Computed values

HfZrO4 [Pc], C on O's site, polar orthorhombic phase, Hf and Zr in alternate (001) planes, charge +3, spin 1/2, on the O site with 2 Hf and 2 Zr at a mean 2.19 Å, about C1 symmetry, nucleus: C with 2 O at 1.38 to 1.39 Å, 1 Hf at 2.26 Å and 2 Zr at 2.32 to 2.74 Å, part of the defect and with the most spin by r²SCAN on HSE06 geometries → Voronoi atomic spin population ρ 0.558 electrons